1. NiAs-type nickel(II) selenide (10-10), 15.8 Å film: BLYP work function Φ 4.91 eV
2. ZnHgCdTe3 in Imm2: PET-OMAD-S+D3(BJ) (machine-learned potential) cell volume per atom 31.0 A^3/atom
3. B2 LiMg in Pm-3m: MEAM (force field) cell volume per atom 19.8 A^3/atom
4. BiGaMg4 in R-3m, bismuth-site lead (PbBi), 25% Pb: PBEsol+D3 DOS within ~0.4 eV of E_F 0.193 states/eV per atom
5. monteponite (cadmium(II) oxide), (0 0 1) facet, 11.8 Å film: PBEsol (remark: doubtful) work function Φ 4.93 eV
6. Sc2O3 in P-3m1, (10-11) surface, 10.3 Å film: HSE06 theoretical lowest direct bandgap 1.506 eV; vs observed: bulk Sc2O3 (Ia-3): band gap 6.0 eV (approximate)
7. GaInSb2 in C2: PET-MAD-S 1.6+D3(BJ) (machine-learned potential) isotropic shear modulus μ (Hill approximation) 24.61 GPa, Hill Young's modulus E_H 62.72 GPa, Hill-averaged Poisson ratio 0.275, Vickers hardness H_V from an empirical formula 3.716 GPa
8. In4AuPt in R-3m, neutral vacant gold site (VAu), 24-atom cell, from the pure elements: PBE (remark: doubtful: it includes the strain energy of another functional's geometry) formation energy E_f 0.90 eV